According to GGA-PBEsol, substitutional Ga on the Si site in Pd2SiGe (space group Pmc2_1) (1 out of 8) has a density of states within about 0.4 eV of the Fermi energy of 0.263 states/eV per atom.
According to GGA-PBE, a sheet of TaSn2S3Se3 has a density of states within about 0.4 eV of the Fermi energy of 0.244 states/eV per atom.